Within r2SCAN+rVV10, an isolated sheet of S1 Se1 W1 (remark: doubtful) is found to have an ionization potential of 6.0 eV.
the lanthanum magnesium silicide LaMgSi (#109) was studied in MACE-MPA-0 (machine-learned potential), where its second-order elastic constant C44 equals 31.87 GPa, its ν_H equals 0.267, its polycrystalline longitudinal sound velocity equals 4.943 km/s, its polycrystalline shear wave velocity equals 2.789 km/s and its Debye temperature Θ_D from the average sound velocity equals 314.1 K.
the tantalum molybdenum nitride TaMo2N3 (#164) (at a pressure of 3 GPa) was studied in r2SCAN meta-GGA, where its ΔV/V equals -0.864 %.
Within DFT (PBE), La2MnAlO6 (P4/mmm) (remark: doubtful) is found to have a density of states within about 0.2 eV of the Fermi energy of 0.159 states/eV per atom, a spin polarisation of the electronic states near the Fermi level of -29.42 % and a maximum local spin moment of 3.148 μ_B.
Within DFT-LDA, Mg3 S2 Te1 (#156) (remark: doubtful) is found to have an average high-frequency dielectric constant of 4.830 and a zero-frequency electronic refractive index (directional average) of 2.198.
C1 Hf1 N1 V1 (#123) (lattice parameters set to TiHfCN values) was studied in r2SCAN meta-GGA (remark: doubtful), where its net spin moment equals 0.4 Bohr magnetons per atom.
Ge1 O6 Si2 (#21) was studied in DFT (PBE), where its calculated direct gap E_g,dir equals 4.738 eV.
Within DFT (PBEsol), the indium aluminum oxide InAlO3 (#160) (lattice parameters set to GaAlO3 values) is found to have a hole conductivity effective mass (directional harmonic mean) of 4.298 mₑ.
Within DFT-LDA, S3 Sn2 Te1 (#156) is found to have a density of states within about 0.2 eV of the Fermi energy of 0.387 states/eV per atom.
CsCl-type TiRu ((001)-plane biaxial strain: -2.4%) was studied in DFT (PBE), where its volumetric mass density equals 8.762 g/cm^3, its mean distance to the closest neighbouring atom equals 2.638 angstrom, its shortest Ti–neighbor distance in the first coordination shell equals 2.638 angstrom, its longest Ti–neighbour distance in the first coordination sphere equals 2.638 angstrom and its strain perpendicular to the (001) plane equals 1.450 %.
Ti3AlC (Pm-3m) (at 4 GPa) was studied in DFT (PBEsol), where its density of states within about 0.2 eV of the Fermi energy equals 0.561 states/eV per atom, its polarization-averaged intraband plasma energy equals 3.181 eV and its directionally averaged resistivity–mean free path product equals 15.63 10⁻¹⁶ Ω m².
Within r2SCAN meta-GGA, Rb2FBr (P4/mbm) (+1% uniaxial strain along [100], other dimensions held) is found to have an E_strain of 0.275 meV atom⁻¹ and a tension-positive uniaxial stress of 0.287 GPa.